theta-Al$_2$O$_3$ (100), t$_{film}$ = 11.5 Å / PBE+D3 / ionization potential (IP) 6.97 eV
orthorhombic ZrO$_2$ (100) [Pca2$_1$], t$_{film}$ = 13.3 Å / DFT-r2SCAN / ionization potential (IP) 7.54 eV